{"formula": "CaAgGe", "sg": "P63/mmc", "xc": "r2SCAN meta-GGA", "E_f [eV per atom]": -0.45}
{"formula": "GeSi11", "sg": "P31m", "xc": "revTPSS", "remark": "doubtful: it includes the strain energy of another functional's geometry", "E_f [eV per atom]": 0.01}
{"formula": "Rh4Ni", "sg": "R-3m", "xc": "PET-OMat-S (machine-learned potential)", "E_f [eV per atom]": 0.03}
{"formula": "Al2SeS", "sg": "P-6m2", "xc": "DFT-LDA", "E_f [eV per atom]": -0.81}
{"formula": "Fe6PtPdNi2", "sg": "P4mm", "xc": "HSE06 hybrid DFT", "remark": "doubtful: it includes the strain energy of another functional's geometry", "E_f [eV per atom]": -0.20}
{"formula": "Ag2CuNTe4", "sg": "I-4", "xc": "optB86b-vdW", "remark": "doubtful: it includes the strain energy of another functional's geometry", "E_f [eV per atom]": 0.32}
{"formula": "Hg4SnSe2Te3", "sg": "Imm2", "xc": "r2SCAN meta-GGA", "E_f [eV per atom]": -0.15}
{"formula": "MgZrN2", "sg": "P3m1", "xc": "vdW-DF3-opt1", "E_f [eV per atom]": -1.53}